Calculated properties

formula & space group & functional & result \\
\hline
cobalt neptunium fluoride (CoNpF$_6$) & R$\bar{3}$m, rhombohedral & r2SCAN+U & electrons per atom (filled shells, F 2p) 5.5; band centre from the valence band top (filled shells, F 2p) -3.83 eV \\
sodium copper tin sulfide (NaCuSnS$_3$) & P2$_1$/m, monoclinic & r2SCAN meta-GGA & volume 21.5 Å³ per atom \\
Fe$_2$CoAl intermetallic & Pmmm, orthorhombic & r2SCAN meta-GGA & colour CIELAB (L*) 77; colour CIELAB (a*) 2; colour CIELAB (b*) 0.00; colour CIELAB (C*) 2 \\
La3CSe2 & C2/c & r2SCAN+rVV10 & interband ε2 (3 eV) 4.7; interband ε2 (5 eV) 8.1 \\
SbAs3Se6 & P21/m & r2SCAN+rVV10 & electron density of states mass 0.58 m_e; effective density of conduction states at 300 K 1.1e+19 per cm³; distance to the next conduction band 0.21 eV; hole mass 0.68 m_e; hole density of states mass 1.5 m_e; effective density of valence states at 300 K 4.6e+19 per cm³ \\
lanthanum copper silicide (La$_2$CuSi) & P2$_1$/m, monoclinic & r2SCAN meta-GGA & resistivity times mean free path along worst axis 30.3 ×10⁻¹⁶ Ω m²; spin polarisation of current -15 % \\
thallium plutonium tin chloride (TlPuSn$_2$Cl$_8$) & P$\bar{1}$, triclinic & r2SCAN+U & mean Bader charge (Tl) 0.79 e; mean Bader charge (Pu) 2.08 e; mean Bader charge (Sn) 1.35 e; mean Bader charge (Cl) -0.70 e \\
ZrTiCu$_4$ intermetallic & P4/mmm, tetragonal & r2SCAN meta-GGA & bulk modulus 142 GPa \\
SrPd6Si6 & Ibam & r2SCAN meta-GGA & mean interband ε2 from 800 to 2500 nm 33 \\
scandium copper silicide (ScCuSi) & P6$_3$mc, hexagonal & r2SCAN meta-GGA & states at the Fermi level per eV per atom of its element (Sc 3d) 0.23; states at the Fermi level per eV per atom of its element (Cu 3d) 0.046; states at the Fermi level per eV per atom of its element (Si 3p) 0.054 \\
ScCu$_2$Bi$_2$O$_4$S$_2$ & I4/mmm, tetragonal & r2SCAN+rVV10 & shear modulus 47.8 GPa; Young's modulus 121 GPa; Poisson ratio 0.27; density 7.23 g/cm³; hydrostatic bulk modulus 81.3 GPa; universal anisotropy index 0.91 \\
zirconium titanium telluride (ZrTiTe$_3$) & Cmc2$_1$, orthorhombic & r2SCAN+rVV10 & magnetisation 0.16 T; spin polarisation at Fermi level 46 % \\
RbMn(NO2)3 & R3 & r2SCAN+U & mean electron effective mass 11.00 electron masses \\
rubidium sodium lithium fluoride (RbNa$_2$LiF$_4$) & Cmcm, orthorhombic & r2SCAN meta-GGA & quadrupole coupling size (Na) 0.804 MHz; highest NQR line (Na) 0.403 MHz; field gradient Vzz (Li) 0.118 ×10²¹ V/m²; field gradient's asymmetry (Li) 0.31; quadrupole coupling size (Li) 0.115 MHz; highest NQR line (Li) 0.058 MHz \\
ScTi$_4$Pt$_5$ intermetallic & P4/mmm, tetragonal & r2SCAN meta-GGA & electrons per atom (filled shells, Sc 3d) 1.9; band centre from the Fermi level (filled shells, Sc 3d) -2.58 eV; electrons per atom (filled shells, Ti 3d) 2.8; band centre from the Fermi level (filled shells, Ti 3d) -2.18 eV; electrons per atom (filled shells, Pt 5d) 8.9; band centre from the Fermi level (filled shells, Pt 5d) -4.14 eV \\
LaTeF & P$\bar{6}$m2, hexagonal & r2SCAN meta-GGA & field gradient Vzz (F) -5.31 ×10²¹ V/m²; field gradient's asymmetry (F) 0.00 \\